DFT results

YAM (YAM), compare: mixture; BEEF-vdW; DFT formation energy E_form (BEEF-vdW): -3.457 eV per atom; BEEF-vdW ensemble standard deviation of the formation energy: 0.352 eV per atom; uncertainty in the energy above the competing-phase mixture: 28 meV/atom; fraction of the ensemble in which it is lower in energy than the mixture of competing phases: 66 %
Al₃CuEr₃Si₂ (P-62m); LDA; modulus of rigidity (G): 69 GPa; Young's modulus E: 170 GPa
YCrO₃ (yttrium chromite) (Pnma); r2SCAN+U; modulus of rigidity (G): 106 GPa; Young's modulus E: 272 GPa
AgCuGa2O4 (P-6m2); r2SCAN; theoretical density: 6.78 g/cc; decomposition energy (negative if stable): 29 meV/atom; crystal binding energy relative to isolated atoms: 4.41 eV per atom
AlLi₅Si₂O₈ (Pc); r2SCAN+rVV10; bulk modulus K: 89 GPa
V₃Sc₂O₈ (C2/m); r2SCAN; heat of formation: -3.1 eV per atom
YbAu3 (Pmmn); PBEsol; magnetic moment per atom: 0.0 Bohr magnetons per atom
Y₃K₉Si₁₂O₃₂F₂ (P-1); HSE06; calculated smallest direct band-gap energy E_g,dir: 6.48 eV
Ta₃RuS₈ (Imm2); r2SCAN; heat of formation: -1.0 eV per atom
In4Sn3O12 (P-1), interstitial P; a hydrogen-like model (on r2SCAN's band mass) (remark: a hydrogen-like estimate); depth of the donor charge transition level from the CBM: 0.01 eV; deepest defect level measured from the nearest band edge: 0.25 eV
(001) ZrHf₄N₅ surface (I4/m); r2SCAN; r2SCAN molecular adsorption energy of NH₃: -1.02 eV
Ag₂K₂GeSe₄ (Fddd); r2SCAN+rVV10; calculated electronic band gap: 1.5 eV [measured: Ag2K2GeSe4 (orthorhombic): band gap = 2.0 eV]
Bi3AsTe6 (R3m); r2SCAN+rVV10; theoretical density: 7.33 g/cc; decomposition energy (negative if stable): 21 meV/atom; crystal binding energy relative to isolated atoms: 2.75 eV per atom
SmVO4 (I41/a); HSE06 (remark: 4f levels left out); calculated smallest direct band-gap energy E_g,dir: 4.55 eV; calculated SOC-corrected band gap: 4.49 eV
FeLaGe₃ (I4mm); r2SCAN; modulus of rigidity (G): 52 GPa; Young's modulus E: 129 GPa
(01-18) Hf₄BaSe₈ surface (R-3m); r2SCAN+rVV10; surface energy: 0.5 J m-2